Within r2SCAN, a defect pair of W on the Hf site and C on the O site in m-HfO₂ (charge state +2, at the O site coordinated by 3 Hf at 2.04–2.14 Å) is found to have a net Bader charge of one oxygen atom located 1.6 Å from the centre of the defect of -1.15 e, a mean Bader charge on 2 O atoms at 2.2 Å from the defect centre of -1.27 e, a net Bader charge of one oxygen atom located 2.3 Å from the centre of the defect of -1.30 e, a net Bader charge of one oxygen atom located 2.8 Å from the centre of the defect of -1.28 e, a net Bader charge of one oxygen atom located 2.9 Å from the centre of the defect of -1.30 e and a net Bader charge of one hafnium atom located 3.1 Å from the centre of the defect of 2.63 e.

Within r2SCAN on r2SCAN+rVV10 geometries, an O atom (in C3H11AlNO3; bonded to H and O; accepting an H bond from O) of the adsorbed product of the step O-AlH2(NMe3)* + O3 → O-AlH(NMe3)(OOOH)* (earlier: AlH3(NMe3) binds at O-H and loses H as H2) on (101) face of alpha-cristobalite SiO₂ carrying 4.9 hydroxyls per square nanometre as single silanols (adsorption density 0.61 nm⁻²) (remark: the product may have lower forms) is found to have a ground-state Bader charge of O of -0.63 e.